Task: estimate the HISS result for O vacancy with added H near the amorphous SiO2/amorphous InGaZnO4 interface (3.3 Å deep in a-InGaZnO4, measured from interface 1) (remark: one site in one model; includes a wider rearrangement of the stack; a lower structure may be missing; the passivant doesn't stay bonded at the defect; its depth differs with its charge; not checked against measurements).
Answer: energy of reaction for passivation, atoms referenced to H2 molecules, Fermi energy at midgap of a-InGaZnO4 (negative = exothermic) -1.66 eV